Computed values

Crystal & Symmetry & System & Theory & Mean width of the phonons, as a share of their frequency, at 300 K by the Boltzmann equation in r2SCAN, with one element's mass changed [%] & Share of the lattice thermal conductivity that is tunnelling between modes at 300 K by the Boltzmann equation in r2SCAN, with one element's mass changed [%] & Share of the heat-carrying phonons' scattering that is by four-phonon collisions at 300 K by the Boltzmann equation in r2SCAN, with one element's mass changed [%] & Free path beyond which half of the heat is carried at 300 K by the Boltzmann equation in r2SCAN, with one element's mass changed [nm] \\
\hline
Bi2MnSe4 & C2/m & temperature: 300, mass of: Bi, mass: 121.8 & Boltzmann equation in r2SCAN+rVV10, with Bi's mass set to 121.8 & 3.60 & 20.00 & 9.0 & 10.5 \\
NaLa6OsI12 & R-3 & temperature: 300, mass of: Na, mass: 133.0 & Boltzmann equation in r2SCAN, with Na's mass set to 133 & 3.90 & 15.00 & 14.0 & 36.9 \\